Calculated properties

NiPd₂Pt (space group Pmm2, orthorhombic) by PBEsol => density of states within about 0.2 eV of the Fermi level 1.618 states/eV per atom, mean Fermi velocity 2.491 10⁵ m/s, spin polarisation near the Fermi level -43.81 %, largest spin moment on one atom 0.828 μB
wurtzite AlN (space group P63mc) by r²SCAN => lowest optical phonon at the zone centre (negative if imaginary) 250.1 cm⁻¹
GeN₂Zn (space group P2₁/c, monoclinic), +2% uniaxial strain along [100], other dimensions held by PBE => mean distance to the nearest neighbour 1.918 Å, shortest distance from Zn to its first shell of neighbours 2.016 Å, longest distance from Zn to its first shell of neighbours 2.133 Å
Ga₂Th (space group P6/mmm, hexagonal), -1.5% biaxial strain in the (0001) plane by PBEsol (remark: without LO-TO splitting) => highest zone-center phonon 285 cm⁻¹
Ta2VNbO10 (space group Amm2), at 5 GPa by PBE (remark: doubtful) => hole mass (harmonic mean over directions) 1.860 m_e
CoSe₄V (space group Cmmm, orthorhombic), at 5 GPa by AM05 => density of states within about 0.2 eV of the Fermi level 0.764 states/eV per atom
trigonal IrTe₂, +2% biaxial strain in the (0001) plane by PBE+D3(BJ) => lattice constant a 4.017 Å, lattice constant c 5.186 Å, density 10.25 g/cm³, mean distance to the nearest neighbour 2.672 Å, shortest distance from Te to its first shell of neighbours 2.672 Å, longest distance from Te to its first shell of neighbours 2.672 Å; vs measured: unstrained IrTe2 (CdI2 type, P-3m1): a = 3.93 Å; unstrained IrTe2 (P-3m1): density = 10.3 g/cm³ (X-ray density)
Mo₂TaW (space group P2/m, monoclinic), -1% biaxial strain in the (001) plane by PBE => density of states within about 0.2 eV of the Fermi level 0.419 states/eV per atom, mean Fermi velocity 7.364 10⁵ m/s, energy relative to the unstrained cell 4.604 meV/atom, mean in-plane stress, positive in tension -4.402 GPa
ClLiPY (space group R3m, rhombohedral), +1.5% biaxial strain in the (0001) plane by r²SCAN+rVV10 (remark: doubtful) => hole mass (harmonic mean over directions) 1.964 m_e
Cl₆CsRbSbTl (space group F-43m, cubic) by PBEsol => volume 34 Å³ per atom
C₄V₃W (space group P-3m1, trigonal) by PBEsol => density of states within about 0.2 eV of the Fermi level 0.843 states/eV per atom
As₂Nb₃P₄Ta₃ (space group Cm, monoclinic), -3% biaxial strain in the (001) plane by PBE => density of states within about 0.4 eV of the Fermi level 0.212 states/eV per atom, energy relative to the unstrained cell 28.37 meV/atom, mean in-plane stress, positive in tension -9.426 GPa
B₄Gd₂Rh₂Ru₃ (space group Pbam, orthorhombic) by PBE+U => lattice constant a 9.135 Å, lattice constant b 10.07 Å, lattice constant c 3.098 Å
MgO₆Sn₅ (space group P4mm, tetragonal) by r²SCAN+D3(BJ) => lattice constant a 3.820 Å, lattice constant c 14.23 Å, density 5.710 g/cm³, mean distance to the nearest neighbour 2.154 Å, shortest distance from Mg to its first shell of neighbours 1.962 Å, longest distance from Mg to its first shell of neighbours 1.962 Å
AlGa₂P₃ (space group Imm2, orthorhombic), at 8 GPa by PBEsol => lattice constant a 3.753 Å, lattice constant b 11.26 Å, lattice constant c 5.307 Å, density 3.841 g/cm³, mean distance to the nearest neighbour 2.296 Å, mean distance from the Al site to its 4 nearest neighbours 2.304 Å
alpha-Br₃CsPb, +1.8% shear strain between [001] and [110] by PBEsol => energy relative to the unstrained cell 0.164 meV/atom, shear stress 0.071 GPa
FeAl (space group Pm-3m), -1% uniaxial strain along [001] by PBEsol => magnetic moment 0.4 μB per atom
rock-salt CV (space group Fm-3m, cubic) by RPBE (remark: without LO-TO splitting) => highest zone-center phonon 525 cm⁻¹
ClCs₂NRb₂ (space group Pm, monoclinic) by PBEsol => volume 37 Å³ per atom
Bi₂O₈WZr (space group C2, monoclinic), -1.2% biaxial strain in the (010) plane by PBE (remark: doubtful) => electron effective mass 0.85 electron masses
Al₂NbO₈Ta (space group Cm, monoclinic), -3% uniaxial strain along [010] by PBEsol => volume 12 Å³ per atom
fluorite TiO2 (space group Fm-3m) by PBEsol => energy relative to the rutile structure 213.6 meV/atom
CaO₄Sr (space group I422, tetragonal) by PBEsol (remark: without LO-TO splitting) => highest zone-center phonon 875 cm⁻¹
HfO₉Sn₂Sr₃ (space group Cmmm, orthorhombic), at 2 GPa by LDA => lattice constant a 5.683 Å, lattice constant b 17.05 Å, lattice constant c 4.037 Å, density 6.984 g/cm³, mean distance to the nearest neighbour 2.171 Å, mean distance from the Sn site to its 6 nearest neighbours 2.010 Å
Fe3Co2 (space group I4/mmm) by PET-OMat-S (machine-learned potential) (remark: without LO-TO splitting) => highest zone-center phonon 284 cm⁻¹
AlAs₃Ga₂ (space group Imm2, orthorhombic), +1.6% biaxial strain in the (001) plane by PBEsol => lowest optical phonon at the zone centre (negative if imaginary) 75.80 cm⁻¹
CsKMgSe2 (space group P-4m2) by GLLB-SC (remark: doubtful) => hole mass (harmonic mean over directions) 1.657 m_e
Bi₂O₃ (space group P4₂/mcm, tetragonal) by PBEsol => formation energy -1.1 eV per atom; vs measured: Bi2O3 (P21/c): formation enthalpy = -573.9 kJ/mol, or -1.19 eV/atom
Co₅Ir₂Ni (space group C2/m, monoclinic), +1.6% uniaxial strain along [100] by PBE => magnetic moment 1.2 μB per atom
Br₆CdCs₂Pb (space group Pmm2, orthorhombic) by SevenNet-l3i5 (machine-learned potential) => volume 40 Å³ per atom
HfN₂Zr (space group P-6m2, hexagonal), +1.6% biaxial strain in the (0001) plane by PET-OMat-S (machine-learned potential) => volume 12 Å³ per atom
CdHgS₄Zn₂ (space group P3m1, trigonal), +1% biaxial strain in the (10-10) plane by SevenNet-l3i5+D3(BJ) (machine-learned potential) => energy relative to the unstrained cell 1.304 meV/atom, mean in-plane stress, positive in tension 0.921 GPa